Calculated properties

ωB97M-V/SMD//B3LYP-D4 predicts that the first intermediate in the aqueous cleavage of the Ge-O bond of Ge(OH)3-OGe(OH)3 (a cluster model of GeO2) by H3PO4 (1 further explicit water, etchant at 1 mol/L, associative path; at this point: adduct) has a Wiberg bond index (WBI) for the Ge-O bond to the departing group of 0.69, a charge of the central Ge in Knizia's intrinsic atomic orbital scheme of 1.75 e and a q_IAO(leaving O) of -0.94 e.
ωB97M-V/SMD//B3LYP-D4 gives the second transition state of water attack on the GeO₂ model cluster Ge(OH)₃-OGe(OH)₃ in aqueous solution (Ge–O cleavage pathway) (1 further explicit water, in pure water, associative path; at this point: Ge-O breaks and 2 H transfers) a Wiberg bond index (WBI) for the Ge-O bond to the departing group of 0.51, a charge of the central Ge in Knizia's intrinsic atomic orbital scheme of 1.73 e and a q_IAO(leaving O) of -0.94 e.
ωB97M-V/SMD//B3LYP-D4 predicts that the second transition state in the aqueous cleavage of the Ge-O bond of Ge(OH)3-OSiH3 (a cluster model of SiGe's oxide) by oxalic acid (3 further explicit waters, etchant at 1 mol/L, associative path; at this point: H transfer) has a Wiberg bond index (WBI) for the Ge-O bond to the departing group of 0.64, a charge of the central Ge in Knizia's intrinsic atomic orbital scheme of 1.73 e and a q_IAO(leaving O) of -1.01 e.
ωB97M-V/SMD//B3LYP-D4 gives the second activated complex formed as F⁻ breaks the Ge–O bond of Ge(OH)₃-OGe(OH)₃ (a cluster mimicking GeO₂) in aqueous solution (no further explicit waters, etchant at 1 mol/L, associative path; at this point: Ge-O breaks) (remark: the vibrations don't confirm a saddle) a Wiberg bond index (WBI) for the Ge-O bond to the departing group of 0.05, a charge of the central Ge in Knizia's intrinsic atomic orbital scheme of 1.83 e and a q_IAO(leaving O) of -1.05 e.